First-principles data

## silicon dangling bond with two Si neighbors and one O neighbor, near the interface between Si(001) and HfSiO4, 0.6 Å into the Si from interface 2, the lower (001) face of Si against HfSiO4, total charge 0, reaction: Si-F + H2O → Si-OH + HF
r²SCAN+rVV10 + transition-state theory with a kT/h prefactor results
remark: one path at one site in one model; not checked against measurements
log₁₀ of the forward reaction rate (s⁻¹) including zero-point energy at 125 °C: -10.5
log₁₀ of the forward reaction rate (s⁻¹) including zero-point energy at 400 °C: -0.7
log10(k_rev/s⁻¹) with zero-point energy correction at 125 °C: 0.7
log10(k_rev/s⁻¹) with zero-point energy correction at 400 °C: 5.9